Simulation summary

Cu2Pd2In3Sn (Pmm2, no. 25) | r2SCAN meta-GGA (remark: doubtful: the result may have an error that comes from the set-up or the analysis) | mean distance from the Pd site to its first shell of neighbours 2.865 Å